DFT results

With PBEsol, we obtain for the (100) surface of orthorhombic Co2GaY2 (No. 65) (7.4-Å-thick slab) a ⟨dNN⟩ of 2.445 Å, a separation of the film's two opposite outermost atomic planes of 5.511 Å and a minimum nearest-neighbour distance of 2.207 Å.
With r2SCAN, we obtain for the (100) surface of tetragonal Ag4BaSb2 (No. 136) (4.2-Å-thick slab) a ⟨dNN⟩ of 2.800 Å, a separation of the film's two opposite outermost atomic planes of 2.957 Å and a minimum nearest-neighbour distance of 2.668 Å.
With PBEsol, we obtain for the (11-20) surface of hexagonal CuGeU (No. 187) (6.1-Å-thick slab) a ⟨dNN⟩ of 2.566 Å, a separation of the film's two opposite outermost atomic planes of 4.345 Å and a minimum nearest-neighbour distance of 2.378 Å.
Calculations on the (10-10) surface of rhombohedral Al4IrNiRh2 (No. 166) (4.8-Å-thick slab) with r2SCAN yield a ⟨dNN⟩ of 2.458 Å, a separation of the film's two opposite outermost atomic planes of 3.632 Å and a minimum nearest-neighbour distance of 2.383 Å.
Calculations on the (11-20) surface of rhombohedral AgCu3 (No. 166) (6.6-Å-thick slab) with r2SCAN yield a ⟨dNN⟩ of 2.476 Å, a separation of the film's two opposite outermost atomic planes of 5.930 Å and a minimum nearest-neighbour distance of 2.386 Å.
With r2SCAN, we obtain for the (110) surface of Mg4Pt5Cu (P4/mmm) (8.3 Å film) a ⟨dNN⟩ of 2.645 Å, a separation of the film's two opposite outermost atomic planes of 6.664 Å and a minimum nearest-neighbour distance of 2.538 Å.
Calculations on the (110) surface of tetragonal La2Mg5Y (No. 139) (5.2-Å-thick slab) with r2SCAN yield a ⟨dNN⟩ of 3.134 Å, a separation of the film's two opposite outermost atomic planes of 3.104 Å and a minimum nearest-neighbour distance of 3.060 Å.
Calculations on the (001) surface of orthorhombic Fe2GeO5 (No. 63) (9.4-Å-thick slab) with r2SCAN yield a ⟨dNN⟩ of 1.857 Å, a separation of the film's two opposite outermost atomic planes of 7.716 Å and a minimum nearest-neighbour distance of 1.738 Å.
With HSE06, we obtain for the (11-20) surface of rhombohedral AsGa4InP4 (No. 160) (7.9-Å-thick slab) a ⟨dNN⟩ of 2.368 Å, a separation of the film's two opposite outermost atomic planes of 6.787 Å and a minimum nearest-neighbour distance of 2.323 Å.
Calculations on the (11-20) surface of hexagonal ordered W0.75Mo0.25C (No. 187) (5.8-Å-thick slab) with r2SCAN yield a ⟨dNN⟩ of 2.089 Å, a separation of the film's two opposite outermost atomic planes of 4.154 Å and a minimum nearest-neighbour distance of 2.026 Å.
With r2SCAN, we obtain for the (010) surface of orthorhombic GeHfO4 (No. 65) (13.3-Å-thick slab) a ⟨dNN⟩ of 1.917 Å, a separation of the film's two opposite outermost atomic planes of 12.62 Å and a minimum nearest-neighbour distance of 1.835 Å.
With r2SCAN, we obtain for the (11-20) surface of hexagonal AsCa2Cu2Sb (No. 187) (4.3-Å-thick slab) a ⟨dNN⟩ of 2.548 Å, a separation of the film's two opposite outermost atomic planes of 2.695 Å and a minimum nearest-neighbour distance of 2.335 Å.
With r2SCAN, we obtain for the (10-10) surface of hexagonal AlIn2La6 (No. 189) (7.3-Å-thick slab) a ⟨dNN⟩ of 3.228 Å, a separation of the film's two opposite outermost atomic planes of 5.452 Å and a minimum nearest-neighbour distance of 3.172 Å.
Calculations on a (110)-oriented slab of CdLi2Sb (approximately 7 Å thick, with Zn on the outermost Cd sites) with PBEsol yield a ⟨dNN⟩ of 2.820 Å, a vertical height h between the lowest and highest atoms of 4.821 Å and a dNN between a substituted site and the rest of the film of 2.723 Å.
With r2SCAN, we obtain for the (101) surface of tetragonal Hf2Ni2Sn (No. 136) (9.7-Å-thick slab) a ⟨dNN⟩ of 2.557 Å, a separation of the film's two opposite outermost atomic planes of 7.965 Å and a minimum nearest-neighbour distance of 2.479 Å.
Calculations on the (100) surface of tetragonal AsCdCs (No. 129) (11.5-Å-thick slab) with HSE06 yield a ⟨dNN⟩ of 3.028 Å, a separation of the film's two opposite outermost atomic planes of 9.941 Å and a minimum nearest-neighbour distance of 2.631 Å.
With r2SCAN, we obtain for the (100) surface of monoclinic AgF5K (No. 12) (12.7-Å-thick slab) a ⟨dNN⟩ of 2.054 Å, a separation of the film's two opposite outermost atomic planes of 10.95 Å and a minimum nearest-neighbour distance of 1.906 Å.
With PBEsol, we obtain for the (11-20) surface of AlB2-type B2Gd (4.9-Å-thick slab) a ⟨dNN⟩ of 2.043 Å, a separation of the film's two opposite outermost atomic planes of 3.571 Å and a minimum nearest-neighbour distance of 1.694 Å.
Calculations on the (10-10) surface of hexagonal Mn3SiTi2 (No. 194) (12.2-Å-thick slab) with PBEsol yield a ⟨dNN⟩ of 2.412 Å, a separation of the film's two opposite outermost atomic planes of 11.28 Å and a minimum nearest-neighbour distance of 2.021 Å.
Calculations on the (110) surface of cubic BaKSb (No. 216) (11.5-Å-thick slab) with HSE06 yield a ⟨dNN⟩ of 3.476 Å, a separation of the film's two opposite outermost atomic planes of 9.268 Å and a minimum nearest-neighbour distance of 3.410 Å.
With r2SCAN, we obtain for the (10-10) surface of Zr6Ga2Al (P-62m) (13.0 Å film) a ⟨dNN⟩ of 2.814 Å, a separation of the film's two opposite outermost atomic planes of 11.21 Å and a minimum nearest-neighbour distance of 2.772 Å.
Calculations on a (0001) film of Au3Cu (about 12 Å thick ({0001} on the underlying hexagonal axes), with Ag for the outermost Au) with PBEsol yield a ⟨dNN⟩ of 2.728 Å, a vertical height h between the lowest and highest atoms of 9.404 Å and a dNN between a substituted site and the rest of the film of 2.794 Å.
Calculations on the (110) surface of tetragonal Fe5Ir4 (No. 139) (11.0-Å-thick slab) with r2SCAN yield a ⟨dNN⟩ of 2.578 Å, a separation of the film's two opposite outermost atomic planes of 9.284 Å and a minimum nearest-neighbour distance of 2.507 Å.
Calculations on the (10-10) surface of trigonal CoFe4 (No. 164) (8.4-Å-thick slab) with PBEsol (remark: doubtful) yield a ⟨dNN⟩ of 2.360 Å, a separation of the film's two opposite outermost atomic planes of 7.062 Å and a minimum nearest-neighbour distance of 2.329 Å.
Calculations on the (001) surface of Nb2Ru (I4/mmm) (4.8 Å film) with r2SCAN yield a ⟨dNN⟩ of 2.626 Å, a separation of the film's two opposite outermost atomic planes of 2.658 Å and a minimum nearest-neighbour distance of 2.626 Å.
With r2SCAN+D3(BJ), we obtain for a 2D sheet of tetragonal SiTaTe (No. 129) (2-layer stack) a ⟨dNN⟩ of 2.662 Å, a vertical height h between the lowest and highest atoms of 16.91 Å and an average interlayer spacing of 10.10 Å.
Calculations on the (11-20) surface of rhombohedral Al3As5BIn (No. 160) (5.9-Å-thick slab) with r2SCAN yield a ⟨dNN⟩ of 2.318 Å, a separation of the film's two opposite outermost atomic planes of 4.984 Å and a minimum nearest-neighbour distance of 1.742 Å.
Calculations on the (100) surface of tetragonal In2Pd (No. 140) (6.5-Å-thick slab) with r2SCAN yield a ⟨dNN⟩ of 2.729 Å, a separation of the film's two opposite outermost atomic planes of 5.590 Å and a minimum nearest-neighbour distance of 2.714 Å.
With r2SCAN, we obtain for the (010) surface of orthorhombic BaBi3Pt (No. 31) (13.1-Å-thick slab) a ⟨dNN⟩ of 2.894 Å, a separation of the film's two opposite outermost atomic planes of 11.52 Å and a minimum nearest-neighbour distance of 2.732 Å.
With HSE06, we obtain for the (100) surface of tetragonal CaCs2I4 (No. 139) (9.1-Å-thick slab) a ⟨dNN⟩ of 3.301 Å, a separation of the film's two opposite outermost atomic planes of 6.776 Å and a minimum nearest-neighbour distance of 3.032 Å.
With r2SCAN, we obtain for the (110) surface of tetragonal Mg4Zn5Zr (No. 123) (4.5-Å-thick slab) a ⟨dNN⟩ of 2.754 Å, a separation of the film's two opposite outermost atomic planes of 3.380 Å and a minimum nearest-neighbour distance of 2.717 Å.
Calculations on the (100) surface of orthorhombic Ba2Bi2Zn (No. 36) (4.9-Å-thick slab) with PBEsol yield a ⟨dNN⟩ of 2.956 Å, a separation of the film's two opposite outermost atomic planes of 7.266 Å and a minimum nearest-neighbour distance of 2.705 Å.